Computed values

At the DFT-r2SCAN level, the (001) surface of HfAu4Zn (C2/m) (ending in half a plane of Zn over Au) shows a surface relaxation Δz of the outer Zn atoms (relative to the slab center, outward positive) of -0.45 angstrom.
According to r²SCAN with HSE06 band edges, Sb on Te's site in skutterudite Co2Ge3Te3 (R-3) (site 18f at 0.05 0.6 0.6, in the growth that favours it most) (remark: further charges may be stable) has a charge-state +1 formation energy (EF at the VB maximum) of 0.62 eV and a charge-state -1 formation energy (EF at the VB maximum) of 0.64 eV.
According to r²SCAN with HSE06 band edges, a Pb-site vacancy in Pb₃GeO₅ (P2₁) (site 2a at 0.01 0 0.02, in the growth that favours it most) (remark: further charges may be stable) has a midgap formation energy of 1.23 eV.
According to r²SCAN+rVV10, a random alloy of MoSe1.485Te0.515 (R3m) has a volume per atom of 22.2 Å^3/atom.